β-phase Si$_3$N$_4$(0001), clean and reconstructed, one impact of a neutral 25 eV N atom, incident along the normal, aimed at a point 0.1 Å from the highest Si atom, on a line that passes 0.10 Å from Si 0.6 Å below the top and 1.66 Å from N at the top, slab at 0 K, depths below the host's highest atom, negative above it; r²SCAN molecular dynamics (remark: one trajectory, not a mean); E$_k$(projectile) at t = 26.6 fs: 3.51 eV; E$_k$(projectile) at t = 36.4 fs: 3.37 eV; E$_k$(projectile) at t = 45.6 fs: 3.35 eV
surface obtained by adding 13.5 F atoms per nm² to pristine Si(100) with tilted dimers in p(2×2) order, one impact of a neutral 15 eV Ar atom, incident along the normal, aimed at a point 0.1 Å from the middle of the widest gap between the top atoms, on a line that passes 1.44 Å from F 0.5 Å below the top and 0.89 Å from Si 3.5 Å below the top, slab at 0 K, depths below the host's highest atom, negative above it; r²SCAN molecular dynamics (remark: one trajectory, not a mean); E$_k$(projectile) at t = 289.8 fs: 2.21 eV
α-cristobalite SiO$_2$ (101) with 4.9 Q3 silanols/nm², after 4.9 HCl/nm² was added, one impact of a neutral 25 eV Ar atom, incident along the normal, on a line that passes 1.69 Å from H 0.7 Å above the top and 1.79 Å from O at the top, slab at 0 K, depths below the host's highest atom, negative above it; r²SCAN molecular dynamics (remark: one trajectory, not a mean); E$_k$(projectile) at t = 1.2 fs: 25.01 eV; E$_k$(projectile) at t = 7.1 fs: 24.95 eV; E$_k$(projectile) at t = 13 fs: 24.81 eV; E$_k$(projectile) at t = 18.9 fs: 24.58 eV; E$_k$(projectile) at t = 24.9 fs: 24.36 eV; E$_k$(projectile) at t = 30.9 fs: 23.83 eV
fluorinated monoclinic HfO2(-111), with 18.3 F per nm², one impact of a neutral 25 eV Ar atom, incident at 55° from the normal, on a line that passes 1.85 Å from F 1.2 Å above the top and 0.91 Å from F 0.9 Å above the top, slab at 0 K, at the moment of the greatest force on the projectile; r²SCAN molecular dynamics (remark: the total energy wasn't well conserved; one trajectory, not a mean); kinetic energy E$_{kin}$ of the bombarding particle: 7.55 eV
clean Ru(0001), one impact of a neutral 50 eV Ar atom, incident along the normal, aimed at a point 0.1 Å from the middle of the widest gap between the top atoms, on a line that passes 1.46 Å from Ru at the top and 1.58 Å from Ru at the top, slab at 0 K, depths below the host's highest atom, negative above it; r²SCAN molecular dynamics (remark: one trajectory, not a mean); E$_k$(projectile) at t = 0.8 fs: 50.04 eV; E$_k$(projectile) at t = 5 fs: 49.92 eV; E$_k$(projectile) at t = 9.2 fs: 49.55 eV; E$_k$(projectile) at t = 13.4 fs: 48.11 eV; E$_k$(projectile) at t = 17.8 fs: 43.10 eV; E$_k$(projectile) at t = 22.6 fs: 29.07 eV
(100) face of MgO with no adsorbed species, one impact of a neutral 25 eV H atom, incident along the normal, on a line that passes 1.09 Å from O at the top and 1.11 Å from Mg at the top, slab at 0 K, depths below the host's highest atom, negative above it; r²SCAN molecular dynamics (remark: one trajectory, not a mean); E$_k$(projectile) at t = 5.8 fs: 22.39 eV; E$_k$(projectile) at t = 6.7 fs: 19.20 eV; E$_k$(projectile) at t = 13.2 fs: 20.78 eV; E$_k$(projectile) at t = 18.4 fs: 6.27 eV; E$_k$(projectile) at t = 20.2 fs: 17.93 eV; E$_k$(projectile) at t = 27.8 fs: 17.83 eV
clean W(110), one impact of a neutral 25 eV Kr atom, incident along the normal, aimed at a point 0.1 Å from the highest W atom, on a line that passes 0.10 Å from W at the top and 1.48 Å from W 2.1 Å below the top, slab at 0 K, depths below the host's highest atom, negative above it; r²SCAN molecular dynamics (remark: one trajectory, not a mean); E$_k$(projectile) at t = 61.9 fs: 5.27 eV; E$_k$(projectile) at t = 79.8 fs: 6.07 eV; E$_k$(projectile) at t = 97.1 fs: 6.25 eV; E$_k$(projectile) at t = 114.2 fs: 6.26 eV